Nb_i in amorphous MoN (relaxed from the largest voids, mean over sites) was studied in RPBE on r2SCAN geometries (remark: not checked against measurements; a learned potential made the glass), where its solution energy with bulk niobium as the reference state equals -0.47 eV. wurtzite GaN with 12.5% Be and 12.5% Si on the cation sublattice (stress-free, one quasi-random Ga36Be6Si6N48 cell, uniform polarization reversal through the layered hexagonal structure) was studied in r2SCAN+rVV10 (remark: this method missed its lab check; real films switch at far lower fields), where its intrinsic coercive field from the maximum slope of the switching path, forward equals 38.4 MV/cm and its intrinsic coercive field from the maximum slope of the switching path, backward equals 38.5 MV/cm. Within HSE06 ΔSCF on r2SCAN+rVV10 geometries, a C atom (in C12H31GaN3; bonded to 3 H and C; C-C 1.51 Å) of reacted Ga(NEt2)3 (turned into C12H31GaN3 (with H from the slab, on O)) on α-cristobalite SiO2(101) with 4.9 single silanols per nm² (coverage 0.61 per nm²) (remark: its lab check passed, but had no case like this; other products may be lower) is found to have a C 1s core-level binding energy (CLBE, from the surface's pre-adsorption vacuum level, aligned to one measured peak) of 291.18 eV. Within HSE06, a Ta interstitial (Ta_i) in alpha-aluminium oxide in R-3c (net spin 2 μB at charge -1 and 1 μB at charge -2, in a metastable form at charge -1) (remark: one charge is never the lowest (negative U); such values missed their lab check) is found to have an emission linewidth at 0 K for electron capture by the -1 charge state of 0.64 eV and a photoluminescence linewidth at 0 K for recombination of a valence-band hole with the defect in charge state -2 of 0.65 eV. Within r2SCAN+rVV10, Ba,Nb co-doped antipolar orthorhombic Pbca ZrO2 with 3.12% Ba and 6.25% Nb on the cation sites (stress-free, one quasi-random Zr29Nb2BaO64 cell) is found to have a V per cation of 33.93 Å³. An O atom (bonded to 2 In and 2 Zn; 3.10 Å from the defect) at interstitial H (charge -1; as a hydroxyl; nearest metals Zn at 2.5 Å, Zn at 2.6 Å, Zn at 2.6 Å, Zn at 2.7 Å and In at 2.7 Å) in amorphous oxide of In and Zn in the atomic ratio 1:5 was studied in r²SCAN (remark: not checked against measurements; a learned potential made the glass; it may ionize in a larger cell; metals trap two of the electrons, and in HSE06 such forms are almost never as stable as charge +1; includes a lasting rearrangement of the glass; without the cell's charged background, about 0.2 eV higher per unit of positive charge; with the core hole its sign may differ), where its initial-state oxygen 1s core-electron binding energy minus its mean value in the film without defects equals -0.32 eV and its ΔE_B(O 1s, initial state) with respect to the same site in the defect-free cell equals -0.28 eV. Within ωB97M-V/SMD//B3LYP-D4 with no outer waters, the aqueous [VO(C2HO4)(C2H2O4)(OH)(H2O)2]⁺ ion (distorted octahedral, singlet, ligand bound by 2 carboxyl O, protonated at carboxyl O ×3; ligand, in any protonation state: oxalate) is found to have an orbital energy of the HOMO of -11.055 eV, a LUMO eigenvalue (state may have diffuse character) of -1.697 eV, a ΔG_solv (implicit solvent) of -354.1 kJ mol⁻¹ and a dipole moment relative to the centre of mass of 14.11 D. Fe ad-cluster of 4 atoms on a freestanding MoS2 sheet one layer thick, lacking one in 16 of its top S atoms (unreacted with the surface) was studied in r2SCAN+rVV10 (remark: this method missed its lab check; rests on an intact structure that is metastable against reacting with the surface; the flat form isn't level), where its energy difference between heaped or upright and flat-lying structures (former minus latter) equals -0.33 eV. Within LAK on r2SCAN geometries, an O atom (bonded to 1 In and 3 Ga; 3.55 Å from the defect) at an O vacancy holding two H (charge +2; as one H on metal and a hydroxyl; the missing O was bonded to 2 In and 1 Ga; nearest metals Ga at 1.7 Å, In at 2.3 Å, In at 2.9 Å, In at 3.3 Å and Zn at 3.4 Å) in a-InGaZnO (In:Ga:Zn = 3:1:1) (remark: such values missed their lab check; a learned potential made the glass; includes a lasting rearrangement of the glass) is found to have a C_Q(¹⁷O) of -2.66 MHz. Within r²SCAN, O diffusion along the (10-12)[1-210] symmetric tilt grain boundary in hcp Ti (remark: this method missed its lab check; the host has moments that may be an artifact) is found to have an energy of substitutional O relative to the lowest-energy O configuration there of 2.07 eV. Within PBE0-D3(BJ) on r2SCAN+rVV10 geometries, one Ar atom in amorphous Sc2O3 network (at one cell's bottleneck, in a ring of 4 Sc and 4 O atoms, centred 1.71 Å from the nearest atom of the undisturbed glass, closest contact Ar to O 2.35 Å) (remark: not checked against measurements; a learned potential made the glass; bonds of the glass change; a lower path may be missing) is found to have a permeation barrier (highest point on the lowest-barrier path through the glass, relative to the free gas) of 4.85 eV and an activation energy for diffusion, from the most stable site to the top of the easiest path through the glass of 2.44 eV. self-trapped holes (a peroxide at charge +2) in amorphous In-Ga-Zn oxide (In:Ga:Zn = 2:3:1) (on atoms within a few Å of an O site at the top of the valence band, originally bonded to Ga at 1.86 Å, Zn at 1.88 Å, In at 2.06 Å, Fermi level at the conduction band minimum, against the perfect film) was studied in HISS (remark: a learned potential made the glass; not checked against measurements, and a related check on crystals missed; one site in one model), where its defect formation energy E^f[X^q] for q = +2 equals 4.24 eV. Within r2SCAN+rVV10, an isolated Pt atom on the clean (10-10) surface of wurtzite-phase ZnO (remark: this method missed its lab check on metal adatoms; the adatom is metastable, as it's lower once it enters or rearranges the surface) is found to have an energy of adsorption from the free atom (negative for stable adsorption) of -3.090 eV. Within GGA-PBEsol, the band of the Mo-Cl stretch of Cl bonded to Mo (one mode per cell) at the reacting site after the step MoOCl4 → MoOCl3* + Cl* on pristine Ir(111) (1.0 nm² cell) (remark: such values missed their lab check in r2SCAN+rVV10; the product may have lower forms) is found to have a harmonic frequency ω of 387 cm⁻¹. Ir_i in amorphous Ta2O5 (charge +3, Fermi level at mid-gap, mean over cells' lowest sites) was studied in PBEsol on r2SCAN geometries (remark: not checked against measurements; a learned potential made the glass), where its solution energy with bulk iridium as the reference state equals 2.27 eV and its E_sol (ref. free Ir atom) equals -6.10 eV. Within PBE0-D3(BJ)/SMD//B3LYP-D4, water-induced Si–H scission in SiH(OH)2-H under aqueous conditions (3 further explicit waters, in pure water, associative path) (remark: this method missed its lab check) is found to have a Gibbs free energy barrier at 25 °C (largest rise from the reactants or any preceding minimum) of 91.0 kJ mol⁻¹ and a log10 of the pseudo-first-order Eyring rate constant per bond in s⁻¹ at 25 °C in pure water of -3.1.